Calculated properties

With rMS-RPBEl, we obtain for KBaSeBr [P4/mmm] an electron effective mass of 0.51 m0.

With DFT-LDA, we obtain for ordered Ga₀.₅Al₀.₅Te [P6̄m2, #187] (remark: doubtful: the gap is so narrow that the bands may be inverted) an electron effective mass of 0.43 m0.

With optB88-vdW, we obtain for magnesium silicon arsenide (MgSiAs₂) [Pna2₁, #33] an electron effective mass of 0.11 m0.

Calculations on CaSbS₂Br [C2/m, #12] with r2SCAN+D3(BJ) yield an electron effective mass of 0.41 m0.

With HLE17, we obtain for RhTiP [F4̄3m, #216] an electron effective mass of 0.62 m0.

Calculations on GaAgP₂Se₄S₂ [C2, #5] with r2SCAN+D3(BJ) yield an electron effective mass of 0.26 m0.

With r2SCAN meta-GGA, we obtain for CuLiSc₂O₄ [R3̄m, #166] (1:1 superlattice) (remark: doubtful) an electron effective mass of 0.80 m0.

With r2SCAN+rVV10+SOC, we obtain for NbY₂KO₆ [C2/m, #12] (remark: doubtful) an electron effective mass of 3.54 m0.

With HSE06+D3(BJ), we obtain for BiScSb₂Se₂Te₄ [Pm, #6] an electron effective mass of 0.26 m0.

With HSE06 hybrid DFT, we obtain for ZrMg₆O₈ [Fm3̄m, #225] an electron effective mass of 0.37 m0.

Calculations on TlCs₄I₃Cl₂ [P1, #1] with TASK (remark: doubtful) yield an electron effective mass of 1.55 m0.

Calculations on LaBiO2S [I4mm] with DFT (PBEsol) yield an electron effective mass of 0.31 m0.

Calculations on Zn₂HgTe₃ [C2, #5] with DFT (PBEsol) yield an electron effective mass of 0.20 m0.

With DFT-LDA, we obtain for ZnAgRbSe₂ [Cmme, #67] an electron effective mass of 0.22 m0.

With r2SCAN+D4, we obtain for ordered Ga₀.₂Al₀.₈N [I4/m, #87] an electron effective mass of 0.47 m0.

Calculations on SnSi₅P₆ [Cm, #8] with r2SCAN+rVV10 (remark: doubtful) yield an electron effective mass of 0.29 m0.

Calculations on ordered Mg₀.₅Zn₀.₅SiP₂ [Cm, #8] with vdW-DF2 yield an electron effective mass of 0.36 m0.

Calculations on Sc₄Ba₃O₉ [R3̄, #148] with DFT (PBEsol) (remark: doubtful) yield an electron effective mass of 0.83 m0.

With r2SCAN meta-GGA, we obtain for Be₂SrP₂ [P3̄m1, #164] an electron effective mass of 0.41 m0.

With GFN1-xTB (tight binding), we obtain for Mo₃S₄SeTe [Cm, #8] (remark: doubtful: it relaxed to a cell whose proportions differ from the given one's by over 8%) an electron effective mass of 1.00 m0.

With r2SCAN meta-GGA, we obtain for Al3GaP2Sb2 [C2] an electron effective mass of 0.43 m0.

With DFT (PBEsol), we obtain for ScKFr₂I₆ [Fm3̄m, #225] (remark: doubtful) an electron effective mass of 1.53 m0.

With DFT (PBEsol), we obtain for Au2Al2SeS3 [Cm] an electron effective mass of 0.40 m0.

Calculations on AgNaF₂ [P6₃/mmc, #194] with vdW-DF yield an electron effective mass of 0.58 m0.

With r2SCAN meta-GGA, we obtain for AgLaK₂I₆ [P3̄m1, #164] an electron effective mass of 1.53 m0.

Calculations on SnGa₂Te [I4̄2d, #122] with HSE06 hybrid DFT yield an electron effective mass of 0.03 m0.

Calculations on Cd₅HgS₃Se₃ [P3m1, #156] with BEEF-vdW yield an electron effective mass of 0.05 m0.

Calculations on Sn₃CaSrO₈ [Cm, #8] with HSE06 hybrid DFT yield an electron effective mass of 0.36 m0.

With BEEF-vdW, we obtain for CdPb₄Te₂Se₃ [Cm, #8] an electron effective mass of 0.25 m0.

With r2SCAN meta-GGA, we obtain for KIrTe2 [P63/mmc] an electron effective mass of 0.28 m0.

With optB88-vdW, we obtain for Cd₅MgSe₄Te₂ [P31m, #157] an electron effective mass of 0.09 m0.

With DFT-LDA, we obtain for PdRb₂ClF₂Br [Amm2, #38] (remark: doubtful) an electron effective mass of 0.59 m0.